CaSn2O5 (space group P-1)
functional: r2SCAN shifted to the HSE06 gap
photon energy at which the direct absorption coefficient reaches 1 μm⁻¹: 3.78 eV
calculated onset–gap separation (E_onset − E_gap): 0.27 eV
photon energy at which the direct absorption coefficient reaches 10 μm⁻¹: 4.61 eV
α at 589 nm (direct transitions only): 0.00 per μm
theoretical maximum power conversion efficiency of a 0.5 μm thick solar cell from direct absorption: 0.4 %

monoclinic Li4CrSiO6 (space group C2, no. 5)
functional: r2SCAN+U
volume magnetization μ0M: 0.24 T

orthorhombic Sr2InAlS5 (space group Cmc2_1, no. 36)
functional: r2SCAN meta-GGA
elastic constant C11: 120 GPa
elastic constant C12: 39.5 GPa
elastic constant C13: 27.4 GPa
elastic constant C22: 53.3 GPa
elastic constant C23: 48.7 GPa
elastic constant C33: 64.7 GPa

tetragonal VH2 (vanadium dihydride) (space group I4/mmm, no. 139)
functional: r2SCAN meta-GGA
net spin moment: 0.0 μB per atom

tetragonal LaAu4Al8Si (space group I4/mmm, no. 139)
functional: r2SCAN meta-GGA
distance between the nearest gold and silicon atoms: 2.48 Å
distance between the nearest gold and aluminum atoms: 2.58 Å
distance between the nearest lanthanum and silicon atoms: 3.27 Å

orthorhombic SrAuSn2 (space group Cmcm, no. 63)
functional: r2SCAN meta-GGA
ρλ figure of merit along the worst transport axis: 62.6 ×10⁻¹⁶ Ω m²

Co21Ga2B6 (space group Fm-3m)
functional: r2SCAN meta-GGA
volume per atom: 10 Å3/atom

monoclinic Zr8Co2Zn (space group C2/m, no. 12)
functional: r2SCAN meta-GGA
electronic DOS at the Fermi energy: 0.53 per eV per atom